crystal  space group  method  result
orthorhombic SrCaPdPt  No. 38  r²SCAN  ε_1 at 633 nm 1.1; Im(ε) at 633 nm 13
rhombohedral Ni₃FeSn₂(PO₄)₆  No. 146  r2SCAN+U  nickel 3d occupation number per atom 8.1; mean energy of the filled nickel 3d states measured from the Fermi level -2.54 eV; iron 3d occupation number per atom 5.6; mean energy of the filled iron 3d states measured from the Fermi level -5.99 eV; tin 5s occupation number per atom 0.7; mean energy of the filled tin 5s states measured from the Fermi level -8.44 eV